| compound | space group | case | functional | remark | result |
|---|---|---|---|---|---|
| Cd3ZnSSe3 | Pm | +0.8% (001) biaxial strain | PBE | - | energy difference ΔE with respect to the unstrained lattice 0.646 meV/atom; ⟨σ∥⟩ (tension positive) 0.602 GPa |
| PtCu3 | C2/m | under +2.25% shear between [100] and [010] | EAM (force field) | - | energy difference ΔE with respect to the unstrained lattice 0.702 meV/atom; σ_shear 0.844 GPa |
| In2TeS | Fmmm | +0.5% (001) biaxial strain | PBEsol | - | energy difference ΔE with respect to the unstrained lattice 0.251 meV/atom; ⟨σ∥⟩ (tension positive) 0.293 GPa |
| Bi5SbTe9 | - | ultrathin sheet, biaxial in-plane strain ε = +1% | PBEsol | - | energy difference ΔE with respect to the unstrained lattice 1.382 meV/atom; average in-plane stress σ2D (+ tensile, − compressive) 0.687 N/m |
| Hf8Al4CN3 | P-3m1 | +4.5% biaxial (0001) strain at constant perpendicular cell length | SevenNet-l3i5 (machine-learned potential) | - | energy difference ΔE with respect to the unstrained lattice 63.09 meV/atom; ⟨σ∥⟩ (tension positive) 12.60 GPa |
| TaAl | P4/mmm | uniaxial strain ∥ [001]: +1% | PET-OMat-S (machine-learned potential) | - | energy difference ΔE with respect to the unstrained lattice 1.026 meV/atom; axial stress under uniaxial loading (tensile positive) 1.980 GPa |
| Hg5S4Te | I-4m2 | +3% biaxial strain in the (100) plane, other dimensions held | PBEsol | - | energy difference ΔE with respect to the unstrained lattice 17.51 meV/atom; ⟨σ∥⟩ (tension positive) 3.236 GPa |
| AlAsO4 | I-4 | uniaxial strain ∥ [001]: -3% | PBEsol | - | energy difference ΔE with respect to the unstrained lattice 1.637 meV/atom; axial stress under uniaxial loading (tensile positive) -0.917 GPa |
| CoAuCu2Sn4 | P3m1 | -3% uniaxial strain along [11-20] | PET-OMat-S (machine-learned potential) | - | energy difference ΔE with respect to the unstrained lattice 2.728 meV/atom; axial stress under uniaxial loading (tensile positive) -1.361 GPa |
| In8Se7S | P3m1 | under +0.75% shear between [11-20] and [0001] | MACE-MPA-0+D3(BJ) (machine-learned potential) | doubtful | energy difference ΔE with respect to the unstrained lattice 0.049 meV/atom; σ_shear 0.072 GPa |
| PdAuSn8 | C222 | uniaxial strain ∥ [010]: -3% | MACE-MPA-0 (machine-learned potential) | - | energy difference ΔE with respect to the unstrained lattice 3.108 meV/atom; axial stress under uniaxial loading (tensile positive) -1.303 GPa |
| MgZnO2 | R3m | +1.2% (0001) biaxial strain | PET-OMat-S (machine-learned potential) | - | energy difference ΔE with respect to the unstrained lattice 2.694 meV/atom; ⟨σ∥⟩ (tension positive) 2.844 GPa |